Simulation summary

Calculations on a free-standing [0001] NW (diameter 0.98 nm) of hexagonal Al3Ir (P63/mmc) (longitudinal transport at 300 K, one 38-atom Al28Ir10 unit per period, from projections onto atom-centered spheres) with DFT-r2SCAN (remark: partly reconstructed from the ideal cut; magnetic here, unlike the bulk, perhaps spuriously; another spin state competes) yield a proportion of the total ballistic conductance G_bal on atoms with reduced coordination of 86.0 %.

Calculations on the B_Al–H_i pair in wurtzite AlN (P63mc) (net spin moment: 0 μB for charge +1, 1 μB for charge 0) with HSE06 + one-dimensional multiphonon theory (remark: one charge is never the lowest (negative U); other routes probably dominate; such values missed their lab check badly, and real capture can be far faster) yield a σn(T = 300 K) for direct multiphonon capture of an electron at a defect of charge +1 of 3.5e-15 cm², a σn(T = 150 K) for direct multiphonon capture of an electron at a defect of charge +1 of 6.7e-15 cm², a σn(T = 450 K) for direct multiphonon capture of an electron at a defect of charge +1 of 2.7e-15 cm², an electron capture coefficient Cn at room temperature by direct multiphonon capture, initial charge state +1 of 7.5e-08 cm³/s and an activation energy of the electron capture cross-section near 300 K, charge state +1 of -0.02 eV.

With DFT-r2SCAN, we obtain for one Y interstitial in carbon-doped oxide (SiCOH) with one in four bridges being CH2 (net charge +3, mean of per-cell minimum-energy sites) (remark: this method missed its lab check; the glass is a bond-switching model) a NN distance around Y of 2.28 angstrom.

With HSE06 on r²SCAN geometries, we obtain for SiGe (F-43m) with S replacing 1.56% of the Si atoms (3.7×10²⁰ cm⁻³) (ordered alloy, periodic neutral dopants on -43m-symmetry sites, pristine r2SCAN cell, no SOC) (remark: not checked against measurements; another form is close in energy, and other methods may prefer it; its carriers are neither clearly free nor bound; the conduction band edge is ill-defined) a shift of the lowest split CBM level upon doping of -0.322 eV, a spectral weight of the lowest level of the split conduction band edge of 23 %, a conduction band edge shift ΔEc on doping (second-lowest split level) of 0.021 eV, a spectral weight of the second-lowest level formed by splitting of the conduction band edge Ec of 54 %, a doping-induced shift of the third-lowest sublevel of the split conduction band edge of 0.144 eV and a spectral weight of level 3 (third-lowest in energy) of the split conduction band edge of 22 %.

With DFT-r2SCAN, we obtain for a Zn atom (neighbours O at 1.90, 1.91 and 2.00 Å; nearest metal Zn at 3.03 Å; 2.76 Å from the defect) at an O vacancy (charge +2; the missing O was bonded to 3 In and 1 Zn; nearest metals In at 2.3 Å, In at 2.4 Å, In at 2.7 Å, Zn at 2.8 Å and Zn at 3.2 Å) in amorphous In-Zn oxide (In:Zn = 1:5) (remark: such values missed their lab check; a learned potential made the glass) a C_Q (e²qQ/h) of ⁶⁷Zn of 47.8 MHz and a quadrupolar asymmetry parameter ηQ of 0.47.

With r²SCAN molecular dynamics, we obtain for the recoil ejection of H from the surface of initially bare Si(100), with buckled dimers (p(2×2)), then modified (added H: 3.4 per nm²) (kick along the outward normal to the H atom, which has 1 H-Si bond to the surface and is outermost, 1.18 nm² cell at 0 K) (remark: this method missed its lab check on differences between elements' cohesive energies) a recoil energy threshold of 3.60 eV and a ratio of threshold recoil energy to frozen-atom removal energy of 1.03.

Calculations on gaseous Sc(vinyl)3 (name: trivinylscandium) with ωB97X-D3(BJ) yield a Sc–C interatomic distance (central atom to ligand) of 2.143 angstrom, a smallest angle between two Sc–C bonds at the same Sc atom of 120 deg and a widest angle at scandium between two Sc–C bonds of 121 deg.

With ωB97M-V/SMD//B3LYP-D4, we obtain for the intermediate in the aqueous cleavage of the Si-O bond of Si(OSi(OH)3)(OH)2-OSi(OH)3 (a cluster model of SiO2) by water (helped by H3PO4) (3 further explicit waters, etchant at 1 mol/L, associative path; at this point: adduct) a Si-O WBO (bond to leaving group) of 0.68, a central Si atomic charge (IAO) of 1.90 e and a leaving-oxygen IAO charge of -1.02 e.

Calculations on the gas-phase oxidative addition Ru(CH2CHCH2)2 + Si2H6 → Ru(CH2CHCH2)2(SiH3)2 with ωB97X-D3(BJ) yield a Hirshfeld charge on Ru in the product of 0.28 e.

With RPBE on r²SCAN geometries, we obtain for Zn substituting for Ru in amorphous Ru70Ta30 (averaged over sites) (remark: not checked against measurements; a learned potential made the glass) an E_f of the substitutional defect relative to bulk Zn and bulk Ru of 0.18 eV.

With rev-vdW-DF2, we obtain for an ordered monolayer of the aminosilane C15H36N2Si (O-H* + R-SiMe2(NMe2) → O-SiMe2R* + HNMe2, R = 11-aminoundecyl) on (0001) face of 4H-SiC fully covered with OH, one on each surface Si atom (grafting density 2.44 molecules/nm², 1 per simulation cell) (remark: this kind of calculation missed its lab check; on the hexagonally stacked one of this polytype's two terraces) a molecular layer thickness, taken as the vertical distance from the uncoated surface's top atom to the layer's top atom, H not counted of 9.7 angstrom.

Calculations on cubic NiSi2 (Fm-3m) (CaF2-type, under uniaxial tensile stress along [110]) with DFT-r2SCAN yield a volume change at 15% tensile strain of 6.6 %.

With DLPNO-CCSD(T)/CBS//B3LYP-D4 plus ωB97M-V/SMD solvation, we obtain for the aqueous reaction Si(OH)3-OH + H3O⁺ (acid hydrolysis of the Si-O bond) (associative path, 1 extra explicit water, 1 M etchant) (remark: this method missed its lab check; with so few waters the separated reactants lie too high, so the etchant seems too reactive) a ΔGRC relative to isolated reactants (T = 25 °C) of 22.5 kJ/mol, a relative Gibbs energy of the intermediate adduct (25 °C, separated reactants taken as zero) of 56.5 kJ/mol and a Gibbs free energy of the product complex relative to the separated reactants at 25 °C of 22.5 kJ/mol.

With rev-vdW-DF2, we obtain for the band of the bend of OH bonded to two Hf (mixed with the bend of SiH bonded to Hf and two O; the 2nd highest in wavenumber of 4 such; one mode per cell) at the reacting site after the step O-H* + SiH3(NSi2H6) → O-SiH3* + disilazane on hydroxylated monoclinic HfO2(-111), with 2.3 terminal OH and 2.3 bridging OH per nm² (1.3 nm² cell) (remark: not checked against measurements; the product may have lower forms) an infrared band strength per cell for out-of-plane polarisation of 2.2 km/mol.

With DFT-HSE06, we obtain for Na on Ti's site in cubic SrTiO3 (Pm-3m) (with the pure elements as reservoirs) (remark: a hybrid suits this metal reservoir poorly; not checked against measurements) an E_form at the VBM (q = +1) of 9.53 eV.

Calculations on a Pt_Mg center in periclase (MgO) (net spin moment: 0 μB for charge +2, 1 μB for charge +1) with HISS (remark: such values missed their lab check) yield an Eem for electron capture at q = +2 (vertical, if radiative) of 2.60 eV, a Franck-Condon photoionization energy for electron release from charge +1 of 6.41 eV, a vertical transition energy for radiative hole capture, initial charge state +1 of 1.40 eV and a vertical photoionization energy for hole emission from charge state +2 of 5.21 eV.